{"formula": "low-density amorphous structure of InGaZnO4 at 4.75 grams per cubic centimetre", "case": "O atom (bonded to 2 In, 1 Ga and 1 Zn; 2.49 Å from the defect) at an O vacancy holding two H (charge +2; as one H on metal and a hydroxyl; the missing O was bonded to 2 In and 1 Ga; nearest metals Ga at 1.7 Å, In at 2.0 Å, In at 2.4 Å, Ga at 3.3 Å and Zn at 3.8 Å)", "xc": "LAK on r2SCAN geometries", "remark": "such values missed their lab check; a learned potential made the glass", "C_Q(¹⁷O) [MHz]": 2.98}
{"formula": "amorphous oxide of In and Zn in the atomic ratio 1:3", "case": "O atom (bonded to 1 In and 3 Zn; to 4 Zn without the defect; 2.44 Å from the defect) at interstitial H (charge -1; as H on metal; nearest metals Zn at 1.6 Å, Zn at 1.8 Å, Zn at 1.8 Å, Zn at 2.5 Å and Zn at 3.3 Å)", "xc": "r²SCAN", "remark": "such values missed their lab check; a learned potential made the glass; usually not the lowest form at this charge", "C_Q(¹⁷O) [MHz]": 4.49, "asymmetry parameter of the nuclear quadrupole interaction": 0.12}
{"formula": "amorphous In-Ga-Zn oxide (In:Ga:Zn = 1:3:6)", "case": "O atom (bonded to 2 Ga and 1 Zn at 1.82 to 2.04 Å) (the lower in coupling of 2 such), defect-free, quenched sample 1", "xc": "r2SCAN with semicore states", "remark": "such values missed their lab check; a learned potential made the glass", "C_Q(¹⁷O) [MHz]": 5.00}
{"formula": "amorphous oxide of In and Ga in the atomic ratio 1:2", "case": "O atom (bonded to 3 In and 1 Ga at 1.94 to 2.36 Å), defect-free, quenched sample 1", "xc": "LAK on r2SCAN geometries", "remark": "such values missed their lab check; a learned potential made the glass; the sign means little, as η is near 1", "C_Q(¹⁷O) [MHz]": 2.71}
{"formula": "amorphous In-Ga-Zn oxide (In:Ga:Zn = 3:1:2)", "case": "O atom (bonded to 2 In and 2 Zn at 2.05 to 2.18 Å), defect-free, quenched sample 4", "xc": "r²SCAN", "remark": "such values missed their lab check; a learned potential made the glass", "C_Q(¹⁷O) [MHz]": -1.57, "asymmetry parameter of the nuclear quadrupole interaction": 0.39}
{"formula": "amorphous Ga-Zn oxide (Ga:Zn = 5:1)", "case": "O atom (bonded to 3 Ga; 3.54 Å from the defect) at an O vacancy (charge 0; the missing O was bonded to 3 Ga; nearest metals Ga at 1.4 Å, Ga at 1.5 Å, Ga at 2.1 Å, Ga at 3.2 Å and Ga at 3.3 Å)", "xc": "r²SCAN", "remark": "such values missed their lab check; a learned potential made the glass", "C_Q(¹⁷O) [MHz]": 4.40, "asymmetry parameter of the nuclear quadrupole interaction": 0.64}
{"formula": "amorphous 5:1:3 indium-gallium-zinc oxide", "case": "O atom (bonded to 4 In; to 3 In without the defect; 3.77 Å from the defect) at an O vacancy (charge +2; the missing O was bonded to 3 In; nearest metals In at 2.1 Å, In at 2.4 Å, In at 2.5 Å, Ga at 3.1 Å and Zn at 3.5 Å)", "xc": "r²SCAN", "remark": "such values missed their lab check; a learned potential made the glass", "C_Q(¹⁷O) [MHz]": -2.03, "asymmetry parameter of the nuclear quadrupole interaction": 0.77}
{"formula": "amorphous 1:2:1 indium-gallium-zinc oxide", "case": "O atom (bonded to 1 In and 2 Ga; 3.64 Å from the defect) (the higher in coupling of 2 such) at interstitial H (charge -1; as a hydroxyl; nearest metals Ga at 2.5 Å, Ga at 2.6 Å, Zn at 2.6 Å, In at 2.8 Å and Ga at 2.8 Å)", "xc": "LAK on r2SCAN geometries", "remark": "such values missed their lab check; a learned potential made the glass; it may ionize in a larger cell; metals trap two of the electrons, and in HSE06 such forms are almost never as stable as charge +1", "C_Q(¹⁷O) [MHz]": 4.96}